Compound  Symmetry  Case  Theory  Remark  Result
Zr2MoPd  Fm-3m, no. 225  (110) slab  the study of adsorption in HSE06 (starting from r²SCAN's structures)  -  E_ads of CO (HSE06) -2.619 eV
Sb3AsS6  Pmc21, no. 26  (010) slab  the study of adsorption in HSE06 (starting from r²SCAN+rVV10's structures)  -  E_ads of CO (HSE06) -0.25 eV
Y3Pt4Si4  Immm, no. 71  (121) slab  the study of adsorption in HSE06 (starting from r²SCAN's structures)  -  E_ads of CO (HSE06) -1.098 eV
AgCd2GaS4  Pmn21, no. 31  (110) slab  the study of adsorption in HSE06 (starting from r²SCAN's structures)  -  E_ads of CO (HSE06) -0.24 eV
α-Zr  P63/mmc  (0001) surface  the study of adsorption in HSE06 (starting from r²SCAN's structures)  -  E_ads of CO (HSE06) -3.592 eV
CaRh3B2  P6/mmm, no. 191  (10-10) slab  the study of adsorption in HSE06 (starting from r²SCAN's structures)  -  E_ads of CO (HSE06) -2.279 eV
NiV9O15  P-1  (01-2) surface  the study of adsorption in HSE06 (starting from r²SCAN+rVV10's structures)  -  E_ads of CO (HSE06) -0.75 eV
Y3Pt5Cu2  P4/mbm, no. 127  (311) slab  the study of adsorption in HSE06 (starting from r²SCAN's structures)  -  E_ads of CO (HSE06) -1.702 eV
ordered Mg0.125Zn0.875Se  F-43m, no. 216  (110) slab  the study of adsorption in HSE06 (starting from r²SCAN's structures)  on one of two sides that nearly tie  E_ads of CO (HSE06) -0.40 eV
AgCuInGaTe4  I-4, no. 82  (100) slab  the study of adsorption in HSE06 (starting from r²SCAN's structures)  -  E_ads of CO (HSE06) -0.06 eV
CsMn(SCN)3  P21/c  (010) surface  the study of adsorption in HSE06 (starting from r²SCAN+rVV10's structures)  -  E_ads of CO (HSE06) -0.05 eV
wolframite-type MgMoO4  P2/c  (010) surface, slab: large  the study of adsorption in HSE06 (starting from r²SCAN's structures)  -  E_ads of CO (HSE06) -0.22 eV; E_ads of H2O (HSE06) -0.73 eV; HSE06 adsorption energy difference (CO minus H2O) 0.51 eV
Ca2TiPt7P3  I-4m2  (001) surface  the study of adsorption in HSE06 (starting from r²SCAN's structures)  -  E_ads of CO (HSE06) -1.27 eV
Ti3Ta2C4  C2/m, no. 12  (31-2) slab  the study of adsorption in HSE06 (starting from r²SCAN's structures)  -  E_ads of CO (HSE06) -2.572 eV
ordered CdTe0.25Se0.75  Pmm2, no. 25  (010) slab  the study of adsorption in HSE06 (starting from r²SCAN+rVV10's structures)  -  E_ads of CO (HSE06) -0.21 eV
CuTaO3  C2/m, no. 12  (110) slab  the study of adsorption in HSE06 (starting from r²SCAN's structures)  -  E_ads of CO (HSE06) -0.47 eV
Ba3In2O5F2  I4/mmm, no. 139  (001) slab  the study of adsorption in HSE06 (starting from r²SCAN+rVV10's structures)  -  E_ads of CO (HSE06) -0.06 eV
Bi4Sb2S9  C2/c, no. 15  (11-2) slab  the study of adsorption in HSE06 (starting from r²SCAN+rVV10's structures)  -  E_ads of CO (HSE06) -0.05 eV
Ag3SeF2  P21/c  (10-2) surface, slab: large  the study of adsorption in HSE06 (starting from r²SCAN+rVV10's structures)  -  E_ads of CO (HSE06) -0.34 eV
GeSiS4  I-4  (110) surface  the study of adsorption in HSE06 (starting from r²SCAN's structures)  -  E_ads of CO (HSE06) -0.21 eV
TaPdPt2  Pmmn, no. 59  (001) slab  the study of adsorption in HSE06 (starting from r²SCAN's structures)  -  E_ads of CO (HSE06) -1.231 eV
MgNiO2  I41/amd, no. 141  (001) slab  the study of adsorption in HSE06 (starting from r²SCAN's structures)  -  E_ads of CO (HSE06) -0.30 eV
RbYTe2  P63/mmc  (0001) surface, slab: large  the study of adsorption in HSE06 (starting from r²SCAN+rVV10's structures)  -  E_ads of CO (HSE06) -0.19 eV
Ag2HgSiTeSe3  Cm, no. 8  (010) slab  the study of adsorption in HSE06 (starting from r²SCAN+rVV10's structures)  -  E_ads of CO (HSE06) -0.29 eV